First-principles data

[r²SCAN] luzonite Ga3AlAs4 (P-43m, cubic), Pt_i center, ordered alloy (remark: the spin is unsure; a lower state may be missing): unpaired-electron count n_unp at a net charge of +1 = 1, unpaired-electron count n_unp at a net charge of 0 = 0.0, local magnetic moment on the Pt atom in charge state +1, within its PAW sphere = 0.22 μB
[r²SCAN+rVV10] Al4Sb3As (P-43m, cubic), Pd_Al center, ordered alloy (remark: the spin is unsure): unpaired-electron count n_unp at a net charge of +1 = 0.0, unpaired-electron count n_unp at a net charge of 0 = 1, unpaired-electron count n_unp at a net charge of -2 = 1, local magnetic moment on the Pd atom in charge state 0, within its PAW sphere = 0.25 μB, local magnetic moment on the Pd atom in charge state -2, within its PAW sphere = 0.30 μB